DFT results

Compound	Case	Functional	Remark	Result
freestanding (101)-oriented ZrO2 thin film 8 cation layers thick, cut from the ferroelectric orthorhombic Pca2_1 phase	polar axis c, with 3 NH3 taken up on each face per 37 Å² cell	r²SCAN+rVV10	not checked against measurements; it may have no barrier to the lower form; sensitive to the arrangement of H; only metastable; the k-mesh can miss a band edge	electron affinity (EA) based on the bulk conduction band edge, on the face with negative polarisation charge 1.00 eV
freestanding Hf0.5Zr0.5O2 membrane with (111) faces and 2 cation layers, derived from the centrosymmetric Pbcn polymorph	indexed on a 4.9 × 5.7 × 5.2 Å cell, Hf and Zr in alternate planes, bare	HSE06 on r²SCAN+rVV10 geometries	not checked against measurements; it may have no barrier to the lower form; only metastable; the k-mesh can miss a band edge	electron affinity from the bulk band edge for the surface with the higher vacuum level 2.04 eV; EA (bulk band edge, lower-vacuum-level surface) 1.80 eV
freestanding (100) film of cubic-phase CeO2 (fluorite, space group Fm-3m) with a thickness of 6 cation layers	with 1 × (3 O replaced by 2 N) on each face per 29 Å² cell	one-shot HSE06 on r²SCAN+rVV10 orbitals and geometries	not checked against measurements; one-shot gaps come out too wide in this compound; the k-mesh can miss a band edge	electron affinity χ (two-surface average) 1.65 eV; computed bandgap (counting any surface states) 3.4 eV